DFT results

1. As vacancy near the interface of In$_{0.5}$Ga$_{0.5}$As strained in-plane to the InP(001) lattice, 6.6 Å into the In0.5Ga0.5As from interface 1, at a site bonded to 2 Ga + 2 In, Fermi level at the VBM of In0.5Ga0.5As, against grey As: r2SCAN (remark: one site in one model; the defect moves or rebonds away from this site; not converged with the cell's size; not checked against measurements) E$_{form}$(q = -3) 4.89 eV
2. C$_{2}$H$_{5}$ on acac-precovered Ir(111) (3.1 acac/nm²), 1.61 nm² cell, acac: acetylacetonate: r2SCAN+rVV10//rev-vdW-DF2 (remark: the same calculation in rev-vdW-DF2 missed its lab check on clean surfaces; the layer rearranges into a higher form than its reference, and a lower one may exist; the layer has a lower arrangement that the search missed; the search may have missed a lower arrangement of the layer) formation energy referenced to gas-phase CH$_{4}$ and H$_{2}$ 1.45 eV
3. CH$_{2}$C(CH)NH$_{2}$ on the (101) face of Al/Cu-terminated θ-CuAl$_{2}$: r2SCAN+rVV10//rev-vdW-DF2 (remark: the same calculation in rev-vdW-DF2 missed its lab check; the surface itself rearranges) formation energy (gas-phase references: CH$_{4}$, NH$_{3}$, H$_{2}$) 3.43 eV
4. N(CH$_{3}$)$_{2}$* on Al/Co-terminated CoAl(110) precovered with 14.3 Al*/nm², slab area 0.91 × 10⁻¹⁴ cm² per cell: RPBE//rev-vdW-DF2 (remark: the same calculation in rev-vdW-DF2 missed its lab check on clean surfaces) formation energy (gas-phase references: CH$_{4}$, NH$_{3}$, H$_{2}$) 1.29 eV, ΔΔE_ads vs. clean surface (positive = weaker binding) -1.18 eV
5. CH$_{3}$CCH$_{2}$ on Al/Cu-terminated η2-CuAl(001) (axis setting b < c < a): r2SCAN+rVV10//rev-vdW-DF2 (remark: the same calculation in rev-vdW-DF2 missed its lab check) formation energy referenced to gas-phase CH$_{4}$ and H$_{2}$ 2.83 eV
6. interstitial O near the Si$_{4}$O$_{5}$N$_{2}$/Si(001) interface, 0.5 Å into the amorphous Si4O5N2 from interface 1, bonded to 2 Si at charge 0, Fermi level at the VBM of Si, against O2 molecules: HISS (remark: one site in one model; the defect moves or rebonds away from this site; not checked against measurements) E$_{form}$(q = 0) -4.93 eV
7. SiClCH2CHCH2 adsorbed on the Co/Si termination of CoSi2(110): optB88-vdW//rev-vdW-DF2 (remark: the same calculation in rev-vdW-DF2 missed its lab check; the surface itself rearranges) formation energy ΔE$_{f}$ with respect to gaseous CH$_{4}$, SiH$_{4}$, HCl and H$_{2}$ 0.30 eV
8. Ru(chd) adsorbed on Ru(10-15) precovered with 11.8 O per nm², 1.35 nm² cell, chd: 1,3-cyclohexadiene: optB88-vdW//rev-vdW-DF2 (remark: the same calculation in rev-vdW-DF2 missed its lab check on clean surfaces; the layer rearranges into a higher form than its reference, and a lower one may exist; the search may have missed a lower arrangement of the layer) E$_{f}$ [reference phases: Ru(s), CH$_{4}$(g), H$_{2}$(g)] 5.24 eV
9. SiH$_{3}$ on Br-precovered Mo(321) (7.2 Br/nm²), slab area 1.11 × 10⁻¹⁴ cm² per cell: rev-vdW-DF2 (remark: this method missed its lab check on clean surfaces; an adsorbed state may be short-lived) formation energy referenced to gas-phase SiH$_{4}$ and H$_{2}$ -1.49 eV, ΔΔE_ads vs. clean surface (positive = weaker binding) 0.95 eV
10. SiH3SiH2SiH2 adsorbed on Ni-terminated δ-Ni2Si(100) (axes b < a < c) precovered with 2.9 PF3 per nm², 1.05 nm² cell: rev-vdW-DF2 (remark: this method missed its lab check on clean surfaces; the layer rearranges into a higher form than its reference, and a lower one may exist; an adsorbate has partly split) formation energy referenced to gas-phase SiH$_{4}$ and H$_{2}$ -2.88 eV, ΔΔE_ads vs. clean surface (positive = weaker binding) 0.86 eV
11. self-trapped holes (a peroxide at charge +2) in amorphous Ga-Zn oxide (Ga:Zn = 1:2), on atoms within a few Å of an O site at the top of the valence band, originally bonded to Zn at 1.94 Å, Zn at 1.95 Å, Zn at 1.99 Å, Zn at 2.04 Å, Fermi level at the conduction band minimum, against the perfect film: r2SCAN (remark: a learned potential made the glass; not checked against measurements, and a related check on crystals missed; a single hole may be bound too weakly; one site in one model; the holes would rather be in the valence band) E$_{form}$, charge state +1 1.76 eV
12. CH3O adsorbed on Rh(211) precovered with 2.8 CH2CHCH2 per nm², 1.07 nm² cell: optB88-vdW//rev-vdW-DF2 (remark: the same calculation in rev-vdW-DF2 missed its lab check on clean surfaces) formation energy (gas-phase references: CH$_{4}$, H$_{2}$O, H$_{2}$) 0.60 eV, ΔΔE_ads vs. clean surface (positive = weaker binding) 0.29 eV
13. SiH$_{3}$SiH$_{2}$SiH$_{2}$ adsorbate on the Si termination of TaSi$_{2}$(10$\bar{1}$2) with an existing CH$_{3}$ adlayer (7.9 CH$_{3}$ nm⁻²), slab area 1.53 × 10⁻¹⁴ cm² per cell: optB88-vdW//rev-vdW-DF2 (remark: the same calculation in rev-vdW-DF2 missed its lab check on clean surfaces; the surface itself rearranges; the layer rearranges into a higher form than its reference, and a lower one may exist; the layer has a lower arrangement that the search missed) formation energy referenced to gas-phase SiH$_{4}$ and H$_{2}$ 0.06 eV
14. SiH$_{3}$SiHSiH$_{3}$ adsorbed on Si-terminated Mo$_{3}$Si(110) with 8.9 × 10¹⁴ atoms/cm² of predeposited Si, slab area 1.35 × 10⁻¹⁴ cm² per cell: optB88-vdW//rev-vdW-DF2 (remark: the same calculation in rev-vdW-DF2 missed its lab check on clean surfaces) formation energy referenced to gas-phase SiH$_{4}$ and H$_{2}$ -1.02 eV
15. O interstitial defect in a low-density amorphous InGaZnO$_{4}$ network (5.53 g cm⁻³), where the defect of charge 0 is a peroxide species, first O coordinated to Ga at 1.94 Å and In at 2.19 Å, second to Ga at 2.02 Å and In at 2.14 Å, E$_{F}$ at the bottom of the conduction band, with respect to 1/2 O$_{2}$: HSE06 (remark: a learned potential made the glass; not checked against measurements, and a related check on crystals missed; one site in one model) E$_{form}$, charge state 0 0.90 eV, E$_{form}$, charge state -2 -1.36 eV
16. Al(CH$_{3}$)I* on Al-terminated D0₂₃ (tI16) ZrAl$_{3}$(110): optB88-vdW//rev-vdW-DF2 (remark: the same calculation in rev-vdW-DF2 missed its lab check; some starts fell apart, so it may be short-lived) energy of formation from Al(s), CH$_{4}$(g), HI(g) and H$_{2}$(g) -1.76 eV